DFT-HSE06 predicts that the Cl_Se defect in hexagonal NaSe (space group P6_3/mmc) (1 in 16) (remark: doubtful: it includes the strain energy of another functional's geometry) has a substitution energy of -0.70 eV.
DFT-r2SCAN gives trigonal Ir2Co2PbGeO12 (space group P31m) a calculated bandgap energy of 0.00 eV.
DFT-r2SCAN predicts that the (100) surface of Hf2Ge (space group I4/mcm) (13.1 Å film) has an average nearest-neighbour interatomic distance of 2.741 Å, a geometric slab thickness excluding atomic radii of 11.57 Å and a shortest interatomic distance of 2.647 Å.
DFT-r2SCAN gives the neutral Mo_Ni defect in tetragonal MoNiAu2 (space group P4mm) (32-atom cell) an average outward breathing displacement of the defect's nearest neighbours of 0.029 Å and a largest atomic shift in the host crystal of 0.095 Å.